Calculated properties

Calculations on a thin film exposing the (100) face of WGeSi (thickness ≈ 8 Å) with DFT (PBE) yield a workfunction of 4.83 eV.
With DFT (PBE), we obtain for alpha-GeSe (remark: doubtful) a hole conductivity effective mass (directional harmonic mean) of 0.322 mₑ.
Calculations on V$_{\mathrm{Sb}}$ (q = 0) in rock salt LaSb (Fm$\bar{3}$m, No. 225) (32-site supercell) with r2SCAN meta-GGA yield an average outward displacement of the defect's nearest neighbors of 0.067 angstrom and a maximum host-atom displacement Δr$_{max}$ of 0.067 angstrom.
With PET-MAD-S 1.6 (machine-learned potential), we obtain for Au3PS3 (R3c) an elastic stiffness c44 of 8.93 GPa, a highest Γ-point phonon frequency of the simulation cell of 420.8 1/cm, a ν$_{VRH}$ of 0.390, a longitudinal sound speed in the polycrystalline material of 2.300 km/s, a polycrystalline shear wave velocity of 0.975 km/s and a Debye temperature from elastic constants of 117.3 K.
As measured, PbTe (cubic, Fm-3m) has an electron affinity of 4.6 eV (298 K). With RPBE, we obtain for the PbTe (110) surface (Fm$\bar{3}$m, No. 225) (slab thickness = 13.5 Å) an electron affinity χ of 3.54 eV.
With optB86b-vdW, we obtain for Sb$_{\mathrm{Ge}}$ (site 5 of 5) in Ge$_5$Si$_3$ (P3m1, No. 156) (1 out of 20) (remark: doubtful: it includes the strain energy of another functional's geometry) a substitution energy of 0.88 eV.
With DFT (PBEsol), we obtain for the NbSi$_3$C$_4$ (11$\bar{2}$0) surface (P3m1, No. 156) (slab thickness = 7.8 Å) a computed band gap of 0.00 eV.
With SevenNet-0+D3(BJ) (machine-learned potential), we obtain for SnAl2O4 (Ama2) a ΔE$_f$ of -2.56 eV per atom.
With DFT (PBE), we obtain for the Nb (001) surface (slab thickness = 16.5 Å) an average nearest-neighbor distance of 2.811 angstrom, a height difference between the highest and lowest nuclei in the film of 14.49 angstrom and a smallest interatomic separation of 2.749 angstrom.
As measured, bulk In (I4/mmm) has a band gap of 0 eV (a metal, no gap). With DFT (PBE), we obtain for the bct In (110) surface (slab thickness = 4.9 Å) a computed band gap of 0.00 eV.
Calculations on the InGaS$_3$ (11$\bar{2}$0) surface (R3c, No. 161) (slab thickness = 12.7 Å) with PBEsol+D3(BJ) (remark: doubtful: it includes the strain energy of another functional's geometry) yield a specific surface energy of 0.77 J m-2.
Calculations on CrB-type CaSi with DFT (PBE) (remark: doubtful: the average over energy may be far from the value at the Fermi level itself, and can even change the other way) yield a N(E) within ~0.4 eV of E$_F$ of 0.417 states/eV per atom.
With DFT (PBE), we obtain for a thin film exposing the (10$\bar{1}$0) face of MgCd$_2$Zn$_3$O$_6$ (thickness ≈ 10 Å, indexed as {11-20} in the underlying hexagonal cell, Cu substituted for the outermost Cd) an average nearest-neighbor distance of 1.957 angstrom, a z$_{max}$ − z$_{min}$ of the atomic positions of 8.071 angstrom and a nearest-neighbor distance between a substituted site and the rest of the film of 1.845 angstrom.
With SevenNet-l3i5 (machine-learned potential), we obtain for ZrVS$_8$ (P422, No. 89) a ΔE$_f$ of -0.55 eV per atom.
With optB86b-vdW, we obtain for an atomically thin sheet of MgAu$_2$SiS$_4$ (Pmn2$_1$, No. 31) (layer count 1) a computed band gap of 1.85 eV.
With WC, we obtain for MoCoSi (F$\bar{4}$3m, No. 216) a highest spin moment of any atom of 0.328 μB.
With DFT (PBE), we obtain for Na3Ag2Cl5 (C2/m) a Hill-averaged shear modulus G$_H$ of 10.19 GPa, a Young's modulus E in the Hill approximation of 27.48 GPa, a ν$_{VRH}$ of 0.348, a longitudinal sound speed in the polycrystalline material of 3.585 km/s and a polycrystalline shear wave velocity of 1.732 km/s.
Calculations on N$_{\mathrm{O}}$ (next to 2 Hf and 1 Ti) in Hf$_2$ZrTiO$_8$ (P$\bar{4}$m2, No. 115) (1 out of 16) with PBE+U yield a M$_{tot}$ per cell of 0.999 μB and a highest spin moment of any atom of 0.466 μB.
With HSE06@PBE, we obtain for the SnGeS$_2$ (010) surface (Cm, No. 8) (slab thickness = 7.7 Å) an electron affinity χ of 3.66 eV.
With HSE06 hybrid DFT, we obtain for Si2N2O (Cmc21) a computed band gap of 6.58 eV.
Calculations on the MgSnP$_2$ (110) surface (I$\bar{4}$2d, No. 122) (slab thickness = 4.2 Å) with revTPSS yield an electron affinity χ of 4.09 eV.
Calculations on BaCa4 (I4/m) with DFT (PBEsol) yield a lattice parameter a of 8.804 angstrom, a c lattice constant of 5.664 angstrom, a theoretical density of 2.252 g/cc, an average nearest-neighbor distance of 3.863 angstrom and a mean interatomic distance between barium and its 12 nearest neighbouring atoms of 3.977 angstrom.
With vdW-DF-cx, we obtain for Sn$_{\mathrm{i}}$ (q = 0) in Ge$_7$Sn (P3m1, No. 156) (32-site supercell, μ_Ge at the Ge-rich limit) (remark: doubtful: it includes the strain energy of another functional's geometry) an E$_f$ of 1.71 eV.
With r²SCAN+D4, we obtain for Hg$_{\mathrm{Zn}}$ in ZnO (F$\bar{4}$3m, No. 216) (1 out of 16) (remark: doubtful: it includes the strain energy of another functional's geometry) a substitution energy of 3.13 eV.